Simulation summary

CaH₂ (P4₂/mnm, #136) by HSE06+BSE => EB of the lowest-lying direct exciton 0.677 eV, lowest optically allowed excitonic transition energy 3.420 eV, onset energy of strong light absorption (abs. coeff. 10/μm) 3.259 eV, R at 589 nm 12.08 %, n(589 nm) 2.066
NaCa₂Ga₄ (Immm, #71), under biaxial strain of -2.25% in the (100) plane by DFT (r2SCAN) (remark: doubtful) => energy difference ΔE with respect to the unstrained lattice 4.201 meV/atom
VMoF₆ (P4/mmm, #123), ordered, space group P4/mmm, 67% unlike pairs by N12 => net magnetic moment μ 0.30 μB/atom
LaPdPtGe₂ (F222, #22), chemically ordered, F222 by DFT (r2SCAN) => average volume per atom 19.6 Å^3/atom
C₈H₁₆N₂O₈S₂ (P-1, #2), external pressure of 6 GPa by rVV10 (remark: doubtful: the cell isn't fully relaxed) => CBM effective mass 3.76 m_e
ordered TaW₀.₈Mo₀.₂ (P4/mmm, #123) by DFT (PBEsol) => minimum optical phonon frequency ω_min at the Γ point (imaginary modes negative) 42.20 cm⁻¹
CuFeBi (P4/nmm, #129) by vdW-DF-C09 => net magnetic moment μ 0.81 μB/atom
CsSbTe₂ (R3m, #160) by DFT (LDA) (remark: doubtful) => hole effective mass (harmonic mean over directions) 1.412 m_e